compound	system	theory	remark	EA [eV]
WS2	sheet	r2SCAN meta-GGA	-	4.03
Zn2PBr	sheet, -1.5% uniaxial strain along a shortest lattice vector	revPBE+SOC	doubtful	3.70
MoS2Se2W	freestanding sheet	r²SCAN+D3(BJ)-ATM+SOC	doubtful	3.82
hafnium diselenide	freestanding sheet	r2SCAN meta-GGA	-	4.90
CrMoO6	freestanding sheet, ε_biax = -1% in plane	LDA+U	doubtful	7.63
indium monosulfide	freestanding sheet	DFT (PBEsol)	-	4.49
Bi2SeTe2	freestanding sheet	PBE+D3(BJ)	doubtful	4.90
HfI2N2Zr	freestanding sheet	DFT (PBE)	-	4.27
boron nitride	freestanding sheet, ε_biax = -0.75% in plane	r2SCAN meta-GGA	-	0.80
W2TeSe3	sheet	r2SCAN meta-GGA	doubtful	3.90
AsSbSTe2	sheet, +3% biaxial strain in its plane	AM05	doubtful	5.15
Sn2SeS3	sheet, +1.5% biaxial strain in its plane	DFT (PBE)	-	5.36
W3S4Se2	sheet, +4.5% biaxial strain in its plane	DFT (PBEsol)	doubtful	4.19
platinum disulfide	freestanding sheet	DFT (PBE)	-	4.59
aluminum chloride	freestanding sheet, ε_biax = +3% in plane	PW91	-	2.89
In4SSe3	freestanding sheet, ε_biax = +2.4% in plane	r2SCAN meta-GGA	doubtful	4.57
Sb2Sc2Se3Te3	freestanding sheet	DFT (PBEsol)	doubtful	4.66
MoSe3TeW	freestanding sheet	DFT (PBEsol)	doubtful	3.98
GeS8Sn3	freestanding sheet, ε_xx = +3%, other strain components zero, x ∥ shortest lattice vector	HSE06 hybrid DFT	-	5.33
Sb3Te6Y	freestanding sheet, keeping the BiSb3Te6 lattice	DFT (PBEsol)	doubtful	4.53
Bi3GaSe3Te3	sheet	WC	doubtful	5.01
bismuth telluride	freestanding sheet	BLYP	-	4.48
GeSSe	freestanding sheet, ε_biax = +4% in plane	LAK	doubtful	6.06
GaIn5Se6	freestanding sheet, ε_biax = +2.4% in plane	DFT-LDA	doubtful	4.76